Computed values

formula, symmetry, system, theory, remark, result, lab value
TiCo5Bi, #59, -, DFT (r2SCAN), the magnetic order is undecided, largest atomic magnetic moment 1.95 Bohr magnetons; magnetization 0.79 T; unsigned degree of spin polarisation at EF 47 %; magnetic energy difference ΔE = E_other − EFM (lowest-energy other order) 0.0 meV per magnetic atom, -
theta-tantalum mononitride, -, no spin, DFT (r2SCAN), -, ΔHf -1.34 eV atom⁻¹, TaN (phase not stated): formation enthalpy -252.3 kJ/mol (298 K)